{"formula": "GaAlAs2 (P-4m2) with Se on 1.56% of the As sites (3.4×10²⁰ cm⁻³)", "case": "ordered alloy, periodic array of neutral dopants, at the undoped r2SCAN lattice, no spin-orbit coupling", "xc": "TASK on r²SCAN geometries", "remark": "the same calculation in HSE06 missed its lab check", "optical mass for the same number of electrons added to the frozen bands of the undoped host [m_0]": 0.281, "unscreened intraband plasma energy ħω_p of the dopant-free host with the Fermi level rigidly shifted to the same electron density [eV]": 1.30}
{"formula": "BAs (F-43m) with Zn on 6.25% of the B sites (2.3×10²¹ cm⁻³)", "case": "periodic array of neutral dopants, at the undoped r2SCAN lattice, no spin-orbit coupling", "xc": "HSE06 on r²SCAN geometries", "remark": "this method missed its lab check", "Drude effective mass for an equal density of holes in the rigid bands of the undoped host [m_0]": 0.380, "bare plasma frequency ω_p of the pristine host under rigid-band p-type doping to the same carrier density [eV]": 2.88}
{"formula": "Ge-substituted BP (F-43m, 1.56% Ge occupancy on the B site, 6.7×10²⁰ cm⁻³)", "case": "periodically doped with neutral impurities, r2SCAN cell parameters from before doping, excluding SOC", "xc": "TASK on r²SCAN geometries", "remark": "the same calculation in HSE06 missed its lab check", "optical mass for the same number of electrons added to the frozen bands of the undoped host [m_0]": 0.352, "unscreened intraband plasma energy ħω_p of the dopant-free host with the Fermi level rigidly shifted to the same electron density [eV]": 1.62}
{"formula": "C-substituted AlP (F-43m, 3.12% C occupancy on the P site, 7.6×10²⁰ cm⁻³)", "case": "periodically doped with neutral impurities, r2SCAN cell parameters from before doping, excluding SOC", "xc": "LAK on r²SCAN geometries", "remark": "the same calculation in HSE06 missed its lab check", "Drude effective mass for an equal density of holes in the rigid bands of the undoped host [m_0]": 0.671, "bare plasma frequency ω_p of the pristine host under rigid-band p-type doping to the same carrier density [eV]": 1.25}
{"formula": "InAlP2 (P-4m2) with Se on 1.56% of the P sites (3.4×10²⁰ cm⁻³)", "case": "ordered alloy, periodic array of neutral dopants, at the undoped r2SCAN lattice, no spin-orbit coupling", "xc": "TASK on r²SCAN geometries", "remark": "the same calculation in HSE06 missed its lab check", "optical mass for the same number of electrons added to the frozen bands of the undoped host [m_0]": 0.504, "unscreened intraband plasma energy ħω_p of the dopant-free host with the Fermi level rigidly shifted to the same electron density [eV]": 0.965}